{"compound": "Mg2HfGeO6", "space_group": "R3", "system": "R3 order with 46% unlike pairs", "method": "SCAN", "calculated VBM–CBM gap [eV]": 4.73}
{"compound": "InSc2CSn", "space_group": "P4/mmm, tetragonal", "method": "LAK", "formation enthalpy [eV atom⁻¹]": -0.31}
{"compound": "HfZr2STe5", "space_group": "Cm", "system": "+1% biaxial strain in the (001) plane", "method": "r²SCAN+rVV10", "mean density of states in a window of roughly ±0.2 eV centred on E_F [states/eV per atom]": 0.165}
{"compound": "Cs2CdPb", "space_group": "Cmcm, orthorhombic", "method": "SG4", "θ_D from the mean sound velocity [K]": 88.77}
{"compound": "ZrIr2Co", "space_group": "P4/mmm, tetragonal", "method": "HSE06", "K_0 [GPa]": 266}
{"compound": "CaH2F4", "space_group": "Fddd, orthorhombic", "method": "vdW-DF2", "mean atomic volume [Å³ per atom]": 11.2}
{"compound": "RbKCdO2", "space_group": "I4mm", "system": "-1.5% biaxial strain in the (001) plane", "method": "mBEEF", "hole effective mass (harmonic mean over directions) [mₑ]": 2.419, "elastic strain energy [meV atom⁻¹]": 1.737, "average in-plane stress (tensile positive) [GPa]": -0.660}
{"compound": "Ni2PdCuSn4", "space_group": "P-3m1", "method": "HSE06", "mean density of states in a window of roughly ±0.2 eV centred on E_F [states/eV per atom]": 0.311}
{"compound": "La3YLu2O9", "space_group": "P3m1, trigonal", "method": "MACE-MPA-0 (machine-learned potential)", "c11 [GPa]": 183.7, "c12 [GPa]": 140.8, "c13 [GPa]": 85.31, "c33 [GPa]": 154.5, "c44 [GPa]": 62.24}
{"compound": "MnPtCoGe", "space_group": "F-43m, cubic", "method": "r2SCAN", "remark": "doubtful: the cell is unstable against strain in DFT", "Voigt–Reuss–Hill shear modulus [GPa]": 59.96, "polycrystalline Young's modulus (Hill) [GPa]": 161.6, "c11 [GPa]": 226.5, "c12 [GPa]": 152.2, "c44 [GPa]": 82.60, "Poisson's ratio (Hill)": 0.348}
{"compound": "Mn4Co2PdNi", "space_group": "Amm2", "method": "PBEsol", "formation enthalpy [eV atom⁻¹]": 0.07}
{"compound": "ordered Sn0.25Ge0.75Se0.75Te0.25", "space_group": "Amm2, orthorhombic", "method": "HSE06", "a-axis length [angstrom]": 4.104, "lattice parameter b [angstrom]": 8.221, "unit cell dimension c [angstrom]": 11.86, "density ρ [g/cm^3]": 5.819, "nearest-neighbor distance averaged over all atoms [angstrom]": 2.682, "minimum first-shell coordination distance d_min of Se [angstrom]": 2.553}
{"compound": "WCo5", "space_group": "Cmmm, orthorhombic", "method": "PBEsol", "a-axis length [angstrom]": 3.528, "lattice parameter b [angstrom]": 10.51, "unit cell dimension c [angstrom]": 3.530, "density ρ [g/cm^3]": 12.15, "nearest-neighbor distance averaged over all atoms [angstrom]": 2.448, "minimum first-shell coordination distance d_min of Co [angstrom]": 2.418}
{"compound": "ordered In0.5Al0.5P", "space_group": "P-4m2, tetragonal", "system": "pressure: 2 GPa", "method": "r2SCAN", "a-axis length [angstrom]": 3.982, "unit cell dimension c [angstrom]": 5.642, "density ρ [g/cm^3]": 3.782, "nearest-neighbor distance averaged over all atoms [angstrom]": 2.405, "avg. NN distance at the P site (4 neighbors) [angstrom]": 2.442}
{"compound": "NiAgAl4", "space_group": "P4/mmm, tetragonal", "method": "PBEsol", "formation enthalpy [eV atom⁻¹]": -0.26}
{"compound": "Zn3SeTe2", "space_group": "I-4m2, tetragonal", "method": "PBEsol", "K_0 [GPa]": 55}